DFT results

Q: What does PBEsol give for the (221) surface of ScNi4Si (Cmmm) (no spin)?
A: The workfunction is 4.3 eV.

Task: estimate the r²SCAN result for a neutral Ir vacancy in Ir2Ga (Pm) (Ir-rich).
Answer: energy of formation 0.9 eV

Q: What does HSE06, as a correction to r2SCAN+rVV10 give for the (116) surface of Be1 Cu1 Rb1 Te2 (I-4m2, #119) (remark: a learned potential puts a cut that couldn't be used 0.06 J/m² lower; the crystal distorts in a learned potential)?
A: The HSE06-calculated ionization energy (IE) is 4.27 eV and the hybrid-functional (HSE06) electron affinity at the most stable facet is 2.02 eV.

Q: What does r²SCAN give for Ge1 Ir4 Sb3 (P21/m, #11)?
A: The net magnetization is 0.0 μ_B/atom.

Task: estimate the r²SCAN result for Al2 Ge1 Ti1 (I4/mmm, #139).
Answer: crystal density 4.67 g cm⁻³, energy above the convex hull of competing phases 25 meV/atom, atomization energy per atom 4.32 eV atom⁻¹ and density of states at the Fermi level 0.44 per eV per atom

Task: estimate the r²SCAN result for Ba1 Cs7 Pd12 S16 (Cm, #8).
Answer: crystal density 4.98 g cm⁻³, energy above the convex hull of competing phases 36 meV/atom, atomization energy per atom 3.78 eV atom⁻¹ and density of states at the Fermi level 0.22 per eV per atom

Task: estimate the HSE06 result for Mg2NiHg (Fm-3m).
Answer: net magnetization 0.0 μ_B/atom

Q: What does r²SCAN give for the (110) surface of Co1 Ga2 Ru1 (Fm-3m, #225)?
A: The H2O adsorption energy ΔE_ads in the molecular state from r2SCAN is -0.43 eV.

Task: estimate the G₀W₀@r2SCAN result for KDySe2 (R-3m) (start: r²SCAN) (remark: 4f levels left out).
Answer: smallest direct energy gap from single-shot GW with r²SCAN orbitals and eigenvalues 4.48 eV and offset of the smallest direct gap above the band gap in G0W0 starting from r2SCAN 0.90 eV

Task: estimate the r²SCAN result for copper molybdate (CuMoO4) (Cmcm, #63).
Answer: shear modulus μ 35 GPa and elastic modulus (E) 92 GPa

Task: estimate the r2SCAN+rVV10, against HSE06's band edges result for H_i in ordered In0.5Al0.5SiTe3 (I4/mcm, #140).
Answer: formation energy of interstitial H⁺ with the Fermi level at the valence band maximum 1.47 eV

Q: What does HSE06 give for Cu2 Pa1 Rb1 S4 (C2/m, #12)?
A: The computed direct band gap is 2.10 eV and the computed SOC-corrected band gap is 1.73 eV.

Q: What does r²SCAN give for the (001) surface of Au2 Os2 Ta1 Ti2 (I4/mmm, #139)?
A: The workfunction is 5.0 eV.

Task: estimate the r2SCAN+rVV10 result for the (113) surface of Ni1 Si3 (P21/m, #11) (spin polarisation off).
Answer: workfunction 4.8 eV

Task: estimate the r2SCAN+U result for the (010) surface of copper(II) nitrate (Cu(NO3)2) (Cmc21, #36).
Answer: surface energy per unit area 0.1 J/m²

Q: What does r2SCAN+rVV10 give for the (1-10) surface of Bi8 Rh5 (P-1, #2)?
A: The surface energy per unit area is 0.8 J/m².

Task: estimate the HSE06 result for HgZn2Be2S5 (P21).
Answer: computed direct band gap 3.36 eV

Task: estimate the r²SCAN result for the (001) surface of Li3 Na1 O5 W1 (P-1, #2).
Answer: surface energy per unit area 0.6 J/m²

Q: What does r²SCAN give for TiCuAg2 (Pmmn)?
A: The shear modulus μ is 43 GPa and the elastic modulus (E) is 116 GPa.

Task: estimate the RPBE result for the (001) surface of Ge2 Nd1 Ru2 (I4/mmm, #139).
Answer: DFT (RPBE) adsorption energy for H* 0.20 eV, DFT (RPBE) adsorption energy for S* -1.23 eV and RPBE adsorption energy difference E_ads(H) − E_ads(S) 1.44 eV

Task: estimate the r²SCAN result for the (110) surface of Cu1 Mg1 O6 Si2 (P21/c, #14).
Answer: ionization potential 6.7 eV

Task: estimate the r²SCAN result for Al1 Ga16 Os6 Sc6 (Fm-3m, #225).
Answer: crystal density 8.76 g cm⁻³, energy above the convex hull of competing phases 59 meV/atom, atomization energy per atom 4.68 eV atom⁻¹ and density of states at the Fermi level 0.42 per eV per atom

Q: What does r2SCAN+U give for Cu1 Li1 O2 (P21/m, #11)?
A: The shear modulus μ is 47 GPa and the elastic modulus (E) is 118 GPa.

Task: estimate the r2SCAN+rVV10 result for ordered In0.3Al0.7Sb (C222, #21).
Answer: volume per atom 31 Å3/atom

Task: estimate the r²SCAN result for Co4 Fe1 Mn3 Sb2 (I4/mmm, #139).
Answer: energy above the convex hull of competing phases 21 meV/atom and density of states at the Fermi level 0.42 per eV per atom

Task: estimate the HSE06 result for Ba2HgSe2 (P4/nmm).
Answer: computed E_gap 0.7 eV

Q: What does r²SCAN give for Hf2 N2 Po1 (I4/mmm, #139)?
A: The crystal density is 11.10 g cm⁻³, the atomization energy per atom is 6.34 eV atom⁻¹ and the density of states at the Fermi level is 0.17 per eV per atom.

Q: What does r²SCAN give for Al1 B4 H1 N4 O6 Si2 (P-1, #2)?
A: The volume per atom is 10 Å3/atom.

Task: estimate the r²SCAN result for Tc3Co (Pmmn).
Answer: net magnetization 0.0 μ_B/atom

Experimentally, HfO2 (phase not stated) has a formation enthalpy of -271 kcal/mol (298 K).
Q: What does r²SCAN give for cubic HfO2 (Fm-3m)?
A: The formation energy per atom is -3.7 eV atom⁻¹.

Q: What does r2SCAN+rVV10 give for the (110) surface of Ca9 Na2 O4 Sn3 (Cmmm, #65)?
A: The workfunction is 2.5 eV.

Q: What does the study of adsorption in HSE06 (starting from r2SCAN's structures) give for the (11-24) surface of Cu1 Na1 Se1 (P63/mmc, #194)?
A: The ΔE_ads(CO) at the HSE06 level is -0.52 eV.